First-principles data

PtGe2 (platinum digermanide) [No. 58], (110) slab, 4.2 Å thick film; r2SCAN meta-GGA; work function: 5.07 eV